Compound, Space group, Method, Remark, Result
iridium nickel silicide (Ir3NiSi2), P-4m2, DFT-PBEsol, -, minimum optical phonon frequency ω_min at the Γ point (imaginary modes negative) 105.0 cm^-1; phonon-limited in-plane resistivity ρab at 300 K 7.851 uOhm cm; c-axis ρe-ph at 300 K 9.410 uOhm cm; electron-phonon mass enhancement parameter λ 0.346; electron mean free path λ (300 K) 10.34 nm
cesium barium chloride (CsBaCl3), P4/mbm, DFT-r2SCAN, doubtful, orientationally averaged effective hole mass (harmonic average) 2.442 m_0